When the (110) surface of Mg6Ga2N [Fm-3m] (ending in half a plane of Mg over Mg2Ga2N) is calculated with DFT-r2SCAN, the direction-averaged surface stress (tensile positive) is 0.6 N/m.
We ran r2SCAN+rVV10 on Mo₃Cs₂As₃ (112̄0) [P6̄m2] (2 As termination above Cs) and found that its direction-averaged surface stress (tensile positive) is 0.2 N/m.